First-principles data

## CH2CH + O → CH2C + OH reaction with all species adsorbed on Rh(100)
harmonic transition-state theory on rev-vdW-DF2 results
remark: this method missed its lab check on barriers
log10 of the site-normalized forward rate constant in s⁻¹ at unit coverages, 200 °C: 3.4
log10 of the site-normalized forward rate constant in s⁻¹ at unit coverages, 300 °C: 5.0
log10 of the site-normalized forward rate constant in s⁻¹ at unit coverages, 400 °C: 6.2
log10 of the backward rate constant in site⁻¹ s⁻¹ at 300 °C and unit coverages: 2.0

## amorphous In-Ga oxide (In:Ga = 1:1), Ga atom (bonded to 4 O; 2.65 Å from the defect) at interstitial H (charge -1; as H on metal; nearest metals Ga at 1.7 Å, In at 1.8 Å, Ga at 2.7 Å, In at 3.1 Å and Ga at 3.3 Å)
LAK on r2SCAN geometries results
remark: such values missed their lab check; a learned potential made the glass; usually not the lowest form at this charge; includes a lasting rearrangement of the glass
⁷¹Ga NMR quadrupolar coupling parameter C_Q: -19.5 MHz

## TaAl3 (space group I4/mmm), D022 structure, in compression along [100], other stresses relaxed
PBEsol results
remark: not checked against measurements
ideal compressive strength σc (first local maximum in true stress): 19.5 GPa
nominal compressive strain at the stress maximum: 11 %

## substrate-free HfO2 film with a thickness of 12 cation layers, cut parallel to the (011) plane of the polar Pca21 crystal, polar axis c, bare
r2SCAN+rVV10 results
remark: not checked against measurements; it may have no barrier to the lower form; only metastable; the k-mesh can miss a band edge
ionization energy at the positive polar face: 2.80 eV
Eea (negatively polarised face): 5.26 eV
calculated bandgap energy (counting any surface states): 1.06 eV

## monolayer MoS2 with an areal density of 0.7 nm⁻² of O substituted on the S sublattice, recoil ejection of MoO from the surface, kick along the outward normal to the group MoO as a whole with ligands that it shared with its neighbours, which has 5 Mo-S and 2 O-Mo bonds to the surface and whose Mo lies 1.63 Å below the highest atom, 1.40 nm² cell at 0 K
RPBE on r2SCAN geometries results
remark: not checked against measurements
frozen-fragment dissociation energy for loss of neutral MoO: 13.90 eV

## cubic Sc2O3 (space group Ia-3), Zr(Sc)–N(O) center, charge 0, C1 symmetry, local vibrational mode: the only one
RPBE at r2SCAN's lattice results
remark: its lab check passed, but had no case like this
harmonic wavenumber ν̃: 747 1/cm

## MgZnO2(Pmc21):Al_Mg 6.25%, 1.3×10²¹ cm⁻³, ordered alloy, periodic array of neutral dopants, at the undoped r2SCAN lattice, no spin-orbit coupling
LAK on r2SCAN geometries results
remark: the same calculation in HSE06 missed its lab check
Moss–Burstein shift from rigid-band filling of the pure host to the same electron concentration: 1.094 eV
optical effective mass for the same electron doping modeled by a rigid Fermi-level shift in the undoped host: 0.505 m0
unscreened free-carrier plasma energy from rigid filling of the undoped host's conduction bands to the same electron concentration: 1.90 eV

## tetragonal (P42/nmc) Hf0.5Zr0.5O2 with Sc on 12.5% of the cation sites and compensating vacancies on 3.12% of the O sites, clamped to the polar phase's (111) plane at -2% biaxial strain, in its own lowest orientation, one quasi-random Hf14Zr14Sc4O62 cell
HSE06 on r2SCAN+rVV10 geometries results
remark: not checked against measurements; the polar phase is strongly distorted
top of the occupied states relative to that of the polar orthorhombic Pca2_1 film, anion-aligned: -0.10 eV
CBM relative to the polar Pca21 film's CBM, anion-aligned: 0.33 eV

## MoSi2 (space group I4/mmm), vacancy-assisted Sc migration, on Mo's site, paired with a vacancy of Mo
optB86b-vdW on r2SCAN geometries results
remark: not checked against measurements; an upper bound; activation energies built on it missed their lab check
Em in the (001) plane: 5.84 eV
upper bound on the 3D migration barrier: 8.36 eV
energy of the highest solute–vacancy exchange transition state above the lowest-energy solute–vacancy pair: 3.03 eV

## gaseous InCl(PH3), name: chloro(phosphine)indium
binary-encounter-Bethe (BEB) theory on G0W0 levels//ωB97X-D3(BJ) results
remark: not checked against measurements
position of the maximum in the electron ionisation cross-section: 63 eV

## (101)-oriented alpha-cristobalite SiO2 with 4.9 Q3 Si-OH surface sites per nm², band of the O-C stretch of CH3 bonded to O (the 3rd highest in wavenumber of 3 such; one mode per cell) at the reacting site before the step O-Hf(OMe)3* + H2S → O-Hf(OMe)2(SH)* + MeOH (earlier: Hf(OMe)4 monomer binds at O-H and loses OMe as MeOH), 1.6 nm² cell
r2SCAN+rVV10 results
remark: such values missed their lab check in r2SCAN+rVV10
band position (harmonic approximation): 1066 1/cm
harmonic frequency with H replaced by D: 1047 1/cm

## Mo3Si (space group Pm-3n), vacancy-assisted Sn migration, on Mo's site, paired with a vacancy of Mo
r²SCAN results
remark: this method missed its lab check; an upper bound
activation energy for diffusion with a frozen-in vacancy concentration: 1.92 eV

## (100) facet of HfF4, ligand transfer F* + SiCl4 → Cl* + SiFCl3, which hands Cl to a top Hf atom (originally bonded to 6 F; already with 1 Cl in place of as many F), 1.52 nm² cell
r2SCAN+rVV10 results
ΔZPE of activation from the adsorbed state: 0.00 eV
ΔZPE‡ (separated reactants → TS): 0.02 eV
zero-point energy change upon adsorption prior to reaction: 0.03 eV
ZPE correction to the reaction energy (separated reactants → separated products): 0.02 eV

## non-crystalline In2O3, O atom (bonded to 4 In at 2.19 to 2.27 Å), defect-free, quenched sample 5
LAK on r2SCAN geometries results
remark: such values missed their lab check; a learned potential made the glass
¹⁷O NMR quadrupolar coupling parameter C_Q: 0.76 MHz

## uncovered (111) face of iridium, F atom (in F5W; bonded to W; F-W 1.89 Å) of the adsorbed product of the step WF6 → WF5* + F*, coverage 0.98 per nm²
PBEsol ΔSCF on r2SCAN+rVV10 geometries results
remark: its lab check passed, but had no case like this; the product may have lower forms; a charge-transfer final state, so the main line may lie higher
binding energy of the F 1s photoemission line (zero at the Fermi level, calibrated using one measured line): 683.29 eV

## CH3CH2I* dissociation to C2H5* + I* on (CH3)3CN/Mo(110) with 2.9 (CH3)3CN species/nm², 1.75 nm² cell
rev-vdW-DF2 results
remark: this method missed its lab check on clean surfaces' barriers; the clean surface's cell may differ in width
change in apparent activation energy relative to the clean surface, both measured from the gas phase: 0.48 eV

## amorphous In-Ga-Zn oxide (In:Ga:Zn = 3:1:2), O atom (bonded to 1 In, 1 Ga and 1 Zn; to 2 In, 1 Ga and 1 Zn without the defect; 3.61 Å from the defect) at an O vacancy (charge +2; the missing O was bonded to 2 In and 1 Zn; nearest metals Zn at 2.2 Å, In at 2.3 Å, In at 2.4 Å, Zn at 2.7 Å and In at 3.0 Å)
LAK on r2SCAN geometries results
remark: such values missed their lab check; a learned potential made the glass; includes a lasting rearrangement of the glass
¹⁷O NMR quadrupolar coupling parameter C_Q: 5.30 MHz

## gas-phase protolysis TiCpCl2F + HF → TiCpClF2 + HCl
CCSD(T)//ωB97X-D3(BJ) results
remark: the same calculation in ωB97M-V missed its lab check on activation energies; its basis overbinds saddles with such heavy atoms, so the barrier is probably too low
enthalpy of the singlet transition state relative to the separated reactants at 298 K: 31.9 kJ mol⁻¹

## amorphous In-Zn oxide (In:Zn = 2:1), O atom (bonded to 3 In; 2.96 Å from the defect) at an O vacancy holding one H (charge +1; as H on metal; the missing O was bonded to 3 In; nearest metals In at 1.7 Å, In at 2.0 Å, In at 3.3 Å, Zn at 3.5 Å and In at 3.6 Å)
r²SCAN results
remark: such values missed their lab check; a learned potential made the glass; includes a lasting rearrangement of the glass
¹⁷O NMR quadrupolar coupling parameter C_Q: 4.45 MHz
η (EFG): 0.24

## glassy InGaZnO4, reaction Ga-O + NH3 → Ga-NH2 + H-O of one molecule with one Ga-O bond, at one 1.91 Å bond picked for a low transition state, with the attacked Ga bonded to 5 O, and the leaving O to 2 Ga and 1 In at angles of 104° and 105° to the bond, at the transition state
r2SCAN+rVV10 results
remark: a learned potential made the glass; other bonds change too
net charge on the attacked Ga by Bader partitioning: 1.93 e
atoms-in-molecules (AIM) net charge of the leaving oxygen: -1.30 e
Bader effective charge of the N atom originating from the molecule: -1.30 e
atoms-in-molecules (AIM) net charge of the transferred hydrogen: 0.62 e

## θ-Al2O3 (space group C2/m), H(i)–N(O) center, charge +1, spin 1/2, on the O site with 3 Al at a mean 1.79 Å, about C1 symmetry, nucleus: Al with 3 O at 1.75 to 1.79 Å and 1 N at 1.83 Å, 1.83 Å from the atom with the most spin
HSE06 results
remark: this charge is never the stable one
²⁷Al CQ: 5.77 MHz
quadrupole asymmetry parameter: 0.18
local spin population from Voronoi analysis: 0.004 electrons
s-projected spin magnetization within the atom's PAW sphere: -0.004 electrons
Np↑ − Np↓ in the atom's PAW sphere: -0.004 electrons
integrated d spin density inside the atomic PAW sphere: 0.004 electrons

## reactant complex of the gas-phase abstraction Nb((CH3)3CN)(N(CH3)2)3 + OH → Nb(CH3C(CH2)(CH3)N)(N(CH3)2)3 + H2O, doublet
r2SCAN-D4//ωB97X-D3(BJ) results
remark: not checked against measurements
enthalpy at 298 K with respect to the infinitely separated reactants: -223.4 kJ mol⁻¹

## C (space group Fd-3m), As on C's site next to a vacancy of C, net spin 2 μB at charge +1 and 1 μB at charge 0
HISS results
remark: this method missed its lab check
E(0/+) - E_VBM: 0.81 eV
E_CBM - E(0/+): 5.21 eV

## ordered Hf0.5Zr0.5O2 (space group Pc), H(i)–F(O) center, on the O site with 1 Hf + 2 Zr neighbours at a mean 2.11 Å, net spin 1 μB at charge +1 and 0 μB at charge 0, in a metastable form at charge 0
HSE06 results
remark: one charge is never the lowest (negative U); such energies were too low in their lab check
vertical optical transition energy for electron ionization at q = 0: 1.73 eV